* SrCo<sub>2</sub>Sn<sub>2</sub> [I4/mmm]: DFT-PBEsol volume 20 Å3/atom
* SrAlSnH [P3m1]: r2SCAN+D3(BJ) formation energy per atom -0.6 eV per atom
* CsScS<sub>2</sub> [R-3m]: DFT (LDA) volume 24 Å3/atom
* ordered Ba<sub>0.5</sub>Sr<sub>0.5</sub>Au<sub>2</sub> [Immm]: HSE12s volume 28 Å3/atom
* InZnF<sub>3</sub> [Pm-3m]: PET-MAD-S 1.6 (machine-learned potential) bulk modulus B 86 GPa
* Al3N2As [P3m1]: AM05 calculated band-gap energy 0.0 eV
* CaCo2O6 [P-31m], +2.25% uniaxial strain along [11-20], other dimensions held: DFT-r2SCAN spin polarization ratio near the Fermi energy -100 %, maximum local spin moment 1.102 Bohr magnetons, uniaxial stress σ (positive in tension) 5.241 GPa
* Ti<sub>6</sub>Mn<sub>4</sub>FeRu [I4/mmm]: PET-OMat-S (machine-learned potential) G<sub>VRH</sub> 66.53 GPa, E<sub>Hill</sub> 176.3 GPa, largest normal-mode wavenumber at the simulation cell's Brillouin-zone center 309.1 cm^-1, energy relative to the composition-weighted average of Ti<sub>3</sub>Mn<sub>2</sub>Fe and Ti<sub>3</sub>Mn<sub>2</sub>Ru in their P4/mmm forms 3.293 meV per atom, Hill-averaged Poisson ratio 0.325, polycrystalline longitudinal sound velocity 6.132 km s⁻¹
* ordered Hg<sub>0.5</sub>Zn<sub>0.5</sub>Se [Pmc2<sub>1</sub>]: DFT (LDA) formation energy per atom -0.4 eV per atom
* V<sub>2</sub>CAsP [P2/m]: rVV10 formation energy per atom -0.3 eV per atom
* ordered InAs<sub>0.25</sub>Sb<sub>0.75</sub> [R3m]: DFT-r2SCAN (remark: without LO-TO splitting) highest optical phonon frequency at Γ 207 cm^-1
* HfTi<sub>5</sub>C<sub>6</sub> [P-3m1]: DFT-HSE06 (remark: doubtful: it includes the strain energy of another functional's geometry) formation energy per atom -1.0 eV per atom
* triclinic Rb₂Sb₂STeSe₂ [P1]: DFT-r2SCAN (remark: doubtful: the cell and its end members may not have kept one structure) energy relative to the composition-weighted average of Rb<sub>2</sub>Sb<sub>2</sub>SSe<sub>3</sub> and Rb<sub>2</sub>Sb<sub>2</sub>STe<sub>3</sub> in their P1 forms 6.340 meV per atom
* Ta<sub>3</sub>B<sub>2</sub> [P4/mbm]: PET-OMAD-S (machine-learned potential) (remark: without LO-TO splitting) highest optical phonon frequency at Γ 590 cm^-1
* Rb<sub>4</sub>H<sub>2</sub>O<sub>2</sub>BrCl [Pm]: DFT-HSE06 calculated band-gap energy 5.0 eV
* Ti<sub>2</sub>Co<sub>2</sub>Cu [Immm]: HSE12s volume 13 Å3/atom
* Ta3NbMo2 [P4/mmm]: MS-B86bl formation energy per atom -0.1 eV per atom
* PbB<sub>2</sub>HfO<sub>6</sub> [R-3]: DFT-PBEsol (remark: without LO-TO splitting) highest optical phonon frequency at Γ 1236 cm^-1
* In<sub>2</sub>CuO<sub>4</sub> [I4/mmm]: DFT-HSE06 lowest q = 0 optical phonon frequency ν<sub>opt</sub> (minus sign if imaginary) -239.0 cm^-1
* KZrPO<sub>5</sub> [C2/c]: DFT-HSE06 (remark: doubtful: it includes the strain energy of another functional's geometry) formation energy per atom -2.9 eV per atom
* SrScF<sub>5</sub> [P-1], keeping the SrAuF<sub>5</sub> lattice: evGW0@PBEsol calculated minimum direct band gap 9.201 eV
* CdHg2ZnTe4 [I-4]: DFT-PBEsol lowest q = 0 optical phonon frequency ν<sub>opt</sub> (minus sign if imaginary) 25.69 cm^-1
* TiFeCoSi [F-43m], +1.5% biaxial strain in the (001) plane, other dimensions held: DFT-PBEsol (remark: without LO-TO splitting) highest optical phonon frequency at Γ 327 cm^-1
* W<sub>7</sub>Ir [Pm-3]: DFT-PBEsol (remark: without LO-TO splitting) highest optical phonon frequency at Γ 254 cm^-1